formula & functional & volumetric mass density [g/cc] & mean nearest-neighbour (NN) spacing [Å] & lattice parameter a [Å] & avg. NN distance at the La site (16 neighbors) [Å] & experiment \\
\hline
cubic Laves phase LaIr$_2$ & PBEsol & 15.60 & 2.856 & 7.638 & 3.202 & a = 7.686 Å (C15 Cu2Mg type) \\